Simulation summary

r2SCAN meta-GGA run on Zr4N3 in C2/m, (201) surface plane finished: specific surface energy = 1.92 J m⁻²
r2SCAN meta-GGA run on Ni21Ge2B6 in Fm-3m, (111) surface plane finished: E_vac − EF = 4.92 eV
r²SCAN+U run on RbNa2CrO4 in I-42m finished: ΔHf = -1.98 eV atom⁻¹
DFT (PBEsol) run on Ti2CdC MAX phase finished: calculated density = 6.28 g cm⁻³, decomposition energy ΔEd (compound minus competing phases) = 18 meV/atom, N(EF) = 0.56 per eV per atom
HSE06, on the structure from r²SCAN+U, of the electrons alone, at long wavelengths run on SrFeSbO5 in C2/c finished: refractive index anisotropy (Δn) = 0.107, refractive index = 1.924
r²SCAN+rVV10 run on Na3Cd4 in Immm, (112) surface plane finished: E_vac − EF = 2.49 eV
r2SCAN meta-GGA run on Ta4BS5 in C2/m finished: magnetization M = 0.00 μ_B/atom
r²SCAN's bands fitted to HSE06's (with spin-orbit coupling) run on BeSnSb2 in I-42d finished: HSE06 band gap of the underlying bands, including spin–orbit coupling = 0.28 eV
DFT (PBEsol) run on lanthanum monogermanide in Pnma finished: shear elastic modulus = 40 GPa, modulus of elasticity = 101 GPa
r²SCAN+D4 run on cation-ordered wurtzite Zn3WN4 finished: calculated density = 7.48 g cm⁻³, decomposition energy ΔEd (compound minus competing phases) = -180 meV/atom
r2SCAN meta-GGA run on Mn3Si2Se6 in P-31c, (0001) surface plane finished: ionization energy = 5.36 eV
r²SCAN+rVV10 run on NaNdBr4 in P-1 finished: shear elastic modulus = 11 GPa, modulus of elasticity = 27 GPa